Calculated properties

LDA run on H₅NCl₂ (Imm2), at 8 GPa finished: lowest zone-centre optic mode frequency (negative when imaginary) = 143.1 cm^-1
r2SCAN run on Au₅Ti (Cmmm), at 10 GPa finished: lowest zone-centre optic mode frequency (negative when imaginary) = 63.11 cm^-1
PBEsol run on Ga₂Ba₃O₆ (I4/mmm) finished: lowest zone-centre optic mode frequency (negative when imaginary) = 65.72 cm^-1
PBEsol run on orthorhombic MgSiN₂, +1.5% biaxial strain in the (100) plane finished: lowest zone-centre optic mode frequency (negative when imaginary) = 209.0 cm^-1, mean electronic dielectric constant ε∞ = 4.463, static refractive index n(0) averaged over directions = 2.113
MACE-MPA-0 (machine-learned potential) run on WVZr (P4/nmm) finished: lowest zone-centre optic mode frequency (negative when imaginary) = 52.06 cm^-1
PBEsol run on ordered Sn₀.₄Ge₀.₂Si₀.₄ (R-3m), +1.6% biaxial strain in the (0001) plane, other dimensions held finished: lowest zone-centre optic mode frequency (negative when imaginary) = 30.78 cm^-1
SevenNet-0 (machine-learned potential) run on GaCu₂AgO₄ (I-42m) finished: lowest zone-centre optic mode frequency (negative when imaginary) = 59.01 cm^-1
HSE06 run on SnCo₂Sc (Fm-3m), at 10 GPa (remark: doubtful) finished: lowest zone-centre optic mode frequency (negative when imaginary) = 168.5 cm^-1
r2SCAN run on BiAgO₂ (R-3m) finished: lowest zone-centre optic mode frequency (negative when imaginary) = 13.26 cm^-1, mean electronic dielectric constant ε∞ = 5.993, static refractive index n(0) averaged over directions = 2.448, refractive index difference ne − no = -0.266
PBEsol run on Cs3Li3P2 (R-3m) finished: lowest zone-centre optic mode frequency (negative when imaginary) = 36.23 cm^-1, mean electronic dielectric constant ε∞ = 6.055, static refractive index n(0) averaged over directions = 2.461
PBEsol run on Zn₃CdSe₃Te (P3m1), +1.5% uniaxial strain along [11-20], other dimensions held finished: lowest zone-centre optic mode frequency (negative when imaginary) = 27.63 cm^-1
PBEsol run on GaZnTiTa (I-4m2) finished: lowest zone-centre optic mode frequency (negative when imaginary) = 142.9 cm^-1, phonon-limited basal-plane resistivity at 300 K = 16.46 uOhm cm, phonon-limited resistivity along the c axis at 300 K = 50.52 uOhm cm, electron-phonon interaction constant lambda = 0.466, mean free path le of conduction electrons at 300 K = 6.155 nm
PBEsol run on L12 FeNi₃ (Pm-3m), +2.4% biaxial strain in the (001) plane finished: lowest zone-centre optic mode frequency (negative when imaginary) = 177.4 cm^-1
optPBE-vdW run on beta-HgS (F-43m), -0.5% uniaxial strain along [001] finished: lowest zone-centre optic mode frequency (negative when imaginary) = 149.4 cm^-1
PBEsol run on Bi₂MnTiBaO (Pmmm) (remark: doubtful: it relaxed to a cell whose proportions differ from the given one's by over 8%) finished: lowest zone-centre optic mode frequency (negative when imaginary) = 67.22 cm^-1
PBEsol run on YInSc2B2N6 (Cm) finished: lowest zone-centre optic mode frequency (negative when imaginary) = -221.2 cm^-1